Simulation summary

Formula; Space group; System; Functional; Remark; Result
vacuum-separated HfO2 (-111) slab containing 6 cation layers and constructed from the monoclinic structure (space group P21/c); -; with 2 H2O taken up on each face, doped with 1 La for Hf and 1 interstitial H per 44 Å² cell, dopants in the second cation layer; r2SCAN+rVV10; not checked against measurements; dopant solution energy (H2O and hexagonal La2O3 consumed, monoclinic HfO2 formed) 0.968 eV per La
α-aluminium oxide; -; carbon substitutional on oxygen complexed with a carbon substitutional on oxygen, charge +1, spin 1/2, about C1 symmetry, nucleus: Al with 3 O at 1.74 to 1.80 Å and 2 C at 2.02 to 2.06 Å, 2.02 Å from the atom with the most spin; PBEsol on HSE06 geometries; -; "e²qQ/h of ²⁷Al -9.24 MHz; ∫(ρ↑ − ρ↓) dV over the atom's Voronoi cell 0.016 electrons"
amorphous multicomponent oxide with In, Ga and Zn cations in a mole ratio of 3:2:1; -; O atom (bonded to 1 Ga and 2 Zn at 1.84 to 1.92 Å), pristine structure from quench run 4; r2SCAN with semicore states; "such values missed their lab check; a learned potential made the glass"; ¹⁷O QCC (C_Q) 5.30 MHz
initially clean Mo(110) with 21.5 H atoms added per nm²; -; recoil ejection of MoH from the surface, outward-normal kick to the whole MoH group incl. shared ligands, 10 Mo-Mo, 3 Mo-H and 1 H-Mo bonds to the surface, Mo 1.17 Å below the highest atom, 0.84 nm² cell, 0 K; DFT (r2SCAN); -; "avg. Bader charge (bonded H neighbors, pre-kick) -0.30 e; avg. Bader charge (bonded Mo neighbors, pre-kick) 0.27 e"
alpha-quartz silicon dioxide; P3221; sulfur substitutional on oxygen complexed with a carbon substitutional on silicon, charge +1, spin 1/2, about C1 symmetry, nucleus: O with 2 Si at 1.61 Å, 3.17 Å from the atom with the most spin; PBEsol on HSE06 geometries; -; "isotropic hyperfine parameter a for ¹⁷O -8.02 MHz; A_dip(¹⁷O) (A∥ = A_iso + 2A_dip) -3.04 MHz; ¹⁷O quadrupolar coupling constant CQ -5.02 MHz; ∫(ρ↑ − ρ↓) dV over the atom's Voronoi cell 0.024 electrons"
otherwise clean AlN(10-10); -; "reaction GaCl2* → GaCl* + Cl* (decomposition of an adsorbed fragment; the group's Cl moves to a surface Al atom that is three or more bonds from its site, and its Ga atom bonds to a surface N atom that is two bonds from its site) at two bonded surface atoms (Al-H and N-GaCl2), 1.23 nm² cell"; r2SCAN+rVV10; "its k-points omit Γ, so the gap may be too wide; the initial surface has a lower form; the surface rearranged as it relaxed"; "ε_HOMO of the starting slab relative to the vacuum level -5.82 eV; slab LUMO energy relative to vacuum before the reaction step -2.93 eV"
elemental silicon-I; -; manganese at a substitutional site, defect charge +1, spin magnetic moment 2 μB; DFT (r2SCAN); -; off-center displacement of Mn 0.03 Å
Ru(0001), with a quarter layer of O in hcp hollows (2×2); -; recoil ejection of O from the surface, outermost O atom with 3 O-Ru bonds to the surface, recoil along the outward surface normal, 1.01 nm² cell, 0 K; r2SCAN molecular dynamics; "this method missed its lab check on differences between elements' cohesive energies; from the kinematics of one elastic head-on hit from behind, so not a sputtering threshold"; "minimum incident He ion energy to reach the recoil threshold 9.58 eV; minimum incident Ne ion energy to reach the recoil threshold 6.21 eV; minimum incident Ar ion energy to reach the recoil threshold 7.51 eV; minimum incident Kr ion energy to reach the recoil threshold 11.4 eV; minimum incident Xe ion energy to reach the recoil threshold 15.8 eV; threshold incident electron energy Eth for knock-on ejection 42.9 keV"
ZnTe (F-43m) with As on 1.56% of the Te sites (2.8×10²⁰ cm⁻³); -; periodic array of neutral dopants, at the undoped r2SCAN+rVV10 lattice, no spin-orbit coupling; TASK on r2SCAN geometries; not checked against measurements; "valence-band shift ΔEv relative to the undoped crystal, aligned at the host cores 0.052 eV; band-unfolding weight of the VBM state 94 %; arsenic character of the valence band edge 3.4 %; energy shift of the bottom of the conduction band on doping, with the cores of the host atoms lined up 0.009 eV; Bloch character retained by the conduction band edge 99 %; As-projected weight of the conduction-band edge 0.8 %"
OH-terminated amorphous Ta2O5 (4.7 OH nm⁻²); -; "Ta atom (in Cl4Ta; bonded to 4 Cl, and to O of the surface) of the adsorbed product of the step O-H* + TaCl5 → O-TaCl4* + HCl, surface concentration Γ = 0.79 nm⁻²"; HSE06 ΔSCF on r2SCAN+rVV10 geometries; "its lab check passed, but had no case like this; one small patch, and a learned potential made the glass; the surface is metastable, as it has a lower form; its calibration, in a metal, may not carry over; the product may have lower forms; less sure for a transition metal in a compound"; Ta 4f7/2 core-level binding energy (CLBE, from the surface's pre-adsorption vacuum level, aligned to one measured peak) 31.42 eV
clean c-TaN(100) with a distorted structure; -; "surface Ta atom (bonded to 5 N, and to C of the adsorbate; 0.5 Å below the adsorbate-free surface's top heavy atom; one of 2 alike) beside intact adsorbed pyrrole, surface concentration Γ = 0.65 nm⁻²"; RPBE ΔSCF on r2SCAN+rVV10 geometries; "its lab check passed, but had no case like this; the thin slab distorts; the surface is metastable, as it has a lower form; the slab is probably too thin, so it may be 0.4 eV off"; Ta 4f7/2 relative binding energy (substrate line set to zero) -0.33 eV
monoclinic hafnium dioxide; P21/c; oxygen-site vacancy complexed with a magnesium substitutional on hafnium, 3-fold Hf-coordinated O site, mean distance 2.08 Å, total magnetic moment 0 μB for q = +2 and 1 μB for q = +1; HISS; "one charge is never the lowest (negative U); from an extrapolated curve; such values missed their lab check"; E(q = +2, Req of q = +1) − E(q = +2, Req of q = +2) 3.56 eV
amorphous InGaO_x (In/Ga = 1/5); -; "Ga atom (bonded to 4 O; 3.31 Å from the defect) at interstitial H (charge +1; as a hydroxyl; nearest metals Ga at 2.4 Å, Ga at 2.5 Å, In at 2.5 Å, Ga at 2.7 Å and Ga at 3.3 Å)"; DFT (r2SCAN); "not checked against measurements; a learned potential made the glass; without the cell's charged background, about 0.2 eV higher per unit of positive charge; with the core hole its sign may differ"; "initial-state contribution to the Ga 1s binding energy shift from the average over Ga atoms in the defect-free film -0.02 eV; Ga 1s binding energy shift in the initial-state approximation, relative to the same atom without the defect -0.03 eV"
2H-MoSe2:Zr (P63/mmc, [Zr] = 6.7×10²⁰ cm⁻³, 4.17% of Mo sites); -; layered crystal in bulk form, neutral dopant superlattice, r2SCAN+rVV10 cell parameters of the undoped host, SOC excluded; TASK on r2SCAN+rVV10 geometries; "not checked against measurements; its carriers are neither clearly free nor bound"; "energy shift of the bottom of the conduction band on doping, with the cores of the host atoms lined up 0.036 eV; Bloch character retained by the conduction band edge 94 %; Zr-projected weight of the conduction-band edge 0.2 %"
Ge(100)-p(2×2) (clean, buckled dimers); -; "surface Ge atom (bonded to H and 3 Ge; 0.5 Å below the adsorbate-free surface's top heavy atom; one of 2 alike) beside the adsorbed product of the step H2 → H* + H* (H2 dissociates at a bond to H), surface concentration Γ = 0.78 nm⁻²"; r2SCAN on r2SCAN+rVV10 geometries; the product may have lower forms; "ground-state partial charge on Ge from Bader analysis 0.29 e; Bader atomic charge q(Ge) in the core-hole final state, hole charge counted -0.01 e; CLS_max − CLS_min for Ge 3d5/2 over like atoms (initial state) 0.22 eV"
zinc-blende gallium(III) arsenide; F-43m; arsenic-site vacancy complexed with a silicon substitutional on arsenic, charge +1, spin 1/2, about Cs symmetry, nucleus: Ga with 3 As at 2.40 Å, 4.34 Å from the atom with the most spin, mean of 2 alike; PBEsol on HSE06 geometries; "this charge is never the stable one; the isotropic part lacks core polarization"; "isotropic hyperfine parameter a(⁶⁹Ga) 17.6 MHz; anisotropic part (A∥ − a_iso)/2 of the ⁶⁹Ga hyperfine interaction 15.2 MHz"
beta-Ga2O3; C2/m; Li on Ga's site next to Sn on Ga's site, charge 0, spin 1/2, on the Ga site with 6 O at a mean 2.00 Å and the Ga site with 6 O at a mean 2.00 Å, about C1 symmetry, nucleus: O with 3 Ga at 1.84 to 1.96 Å, 2.98 Å from the atom with the most spin; hybrid DFT (HSE06); -; "isotropic hyperfine parameter a for ¹⁷O -6.06 MHz; A_dip(¹⁷O) (A∥ = A_iso + 2A_dip) -4.92 MHz; ¹⁷O quadrupolar coupling constant CQ 4.70 MHz; EFG asymmetry (Vxx − Vyy)/Vzz 0.43; ∫(ρ↑ − ρ↓) dV over the atom's Voronoi cell 0.026 electrons; PAW-sphere s spin population of the atom 0.001 electrons"
amorphous Al2O3 on amorphous InGaZnO4; -; "O atom (bonded to 3 Al at 1.73 to 1.95 Å; 3.0 Å from the defect's centre; 3.1 Å into the amorphous Al2O3 from the interface) at an O vacancy with added Cl (charge +1; 2.1 Å into the amorphous Al2O3 from the interface) in a stack"; HSE06 ΔSCF; "atoms' shifts narrowly missed their lab check; one small model of the interface; includes a wider rearrangement of the stack"; change in the same atom's O 1s binding energy on introducing the defect 0.72 eV
bare (110) surface of In0.5Ga0.5As; -; "etch step *Ga + *AsH2 + HF(g) → *Ga-F + AsH3(g) (HF turning AsH2 into AsH3, with its F going to Ga; once the site has reacted with 2 HF), A_cell = 1.46 nm²"; rev-vdW-DF2//r2SCAN+rVV10; "not checked against measurements; the alloy is an ordered stand-in"; "energy change on adsorption of the intact reactant (negative if bound) -0.50 eV; E_rxn (non-interacting products minus non-interacting reactants) 0.57 eV; reaction energy from separated reactants to adsorbed products -0.10 eV"
amorphous InZnO_x (In/Zn = 2/1); -; In atom (bonded to 6 O at 2.11 to 2.27 Å), pristine structure from quench run 4; LAK on r2SCAN geometries; "such values missed their lab check, which had only other elements; a learned potential made the glass"; indium-115 quadrupolar coupling C_Q 168 MHz
amorphous InGaO_x (In/Ga = 1/2); -; "O atom (bonded to 1 In and 2 Ga; 2.78 Å from the defect) at interstitial H (charge +1; as a hydroxyl; nearest metals Ga at 2.4 Å, Ga at 2.5 Å, In at 2.5 Å, Ga at 2.6 Å and In at 2.8 Å)"; LAK on r2SCAN geometries; "such values missed their lab check; a learned potential made the glass"; ¹⁷O QCC (C_Q) 5.46 MHz
C; Fd-3m; vacancy of C next to interstitial H, net spin 2 μB at charge -1 and 1 μB at charge -2; hybrid DFT (HSE06); such values missed their lab check; "E(q = -1, Req of q = -2) − E(q = -1, Req of q = -1) 0.15 eV; dimensionless Huang–Rhys coupling constant S for the defect relaxing in charge state -1 from its charge -2 geometry 1.8; effective phonon frequency ħΩ for charge state -1 in the -1/-2 configuration coordinate diagram 87 meV; E(q = -2, Req of q = -1) − E(q = -2, Req of q = -2) 0.14 eV; dimensionless Huang–Rhys coupling constant S for the defect relaxing in charge state -2 from its charge -1 geometry 1.7; effective phonon frequency ħΩ for charge state -2 in the -1/-2 configuration coordinate diagram 82 meV"
cyclo[C(O)CCH2CH2CHCCH2CH2](ads) + O(ads) → cyclo[C(O)CCHCH2CHCCH2CH2](ads) + OH(ads) on Pt(111); -; -; RPBE//rev-vdW-DF2; not checked against measurements; ΔE of reaction with adsorbates at infinite separation -0.46 eV
beta-Si3N4; P63/m; Ge on Si's site next to a vacancy of N, charge +3, on the N site with 3 Si at 1.73 Å, atom: N with 1 Ge at 1.75 Å and 2 Si at 1.76 Å, 1.8 Å from the defect; HSE06 ΔSCF on r2SCAN geometries; such values missed their lab check; "nitrogen 1s core-electron binding energy minus its value at the same site in the defect-free lattice 2.19 eV; ΔEB(N 1s) relative to the perfect-crystal N site average 2.29 eV"